| formula | space group | theory | ΔHf [eV/atom] |
|---|---|---|---|
| CuLa3GeSe7 | P6_3, hexagonal | revPBE+D3 | -1.44 |